Simulation summary

Formula	System	Functional	Remark	Result
Pd solute at the Σ5(210)[001] STGB in bcc Mo	substituting on the most open Mo site, one solute atom per 0.89 nm²	r²SCAN	this method missed its lab check	segregation energy from a substitutional site in bulk Mo (negative if bound) -1.07 eV
zirconium at the coincidence-lattice interface of molybdenum (110) with the oxygen-terminated (0001) face of α-quartz SiO2	substituting on the most compressed Mo site, one solute atom per 1.19 nm², matched at 17:6 surface cells, rotated by 4.7°, SiO2 strained by -0.9% and -4.3%	r²SCAN	not checked against measurements; an idealized interface, with no sites tried inside the SiO2; the partner has distorted	segregation energy from a substitutional site in bulk Mo (negative if bound) -1.88 eV
F at the coincidence interface of Mo(110) with N-terminated TiN(111)	one solute atom per 0.98 nm², matched at 14:13 surface cells, rotated by 0.8°, TiN strained by 0.2% and -2.7%	r²SCAN	not checked against measurements; an idealized interface, with no sites tried inside the TiN	segregation energy from a substitutional site in bulk Mo (negative if bound) (most stable site) -2.43 eV
Cu at the coincidence interface of Mo(110) with Al-terminated α-Al2O3(0001)	most stable interstitial site, one solute atom per 0.77 nm², matched at 11:4 surface cells, rotated by 7.1°, Al2O3 strained by 2.4% and -3.9%	r²SCAN	not checked against measurements; an idealized interface, with no sites tried inside the Al2O3; the cell's two interfaces act on each other across the thin layer	segregation energy from a substitutional site in bulk Mo (negative if bound) -1.49 eV
Ni segregant at the coincidence interface between Mo(110) and β-Si3N4(0001)	one solute atom per 1.05 nm², matched at 15:2 surface cells, rotated by 19.5°, Si3N4 strained by 3.6% and 1.5%	RPBE	not checked against measurements; an idealized interface, with no sites tried inside the Si3N4	segregation energy from a substitutional site in bulk Mo (negative if bound) (most stable site) -1.52 eV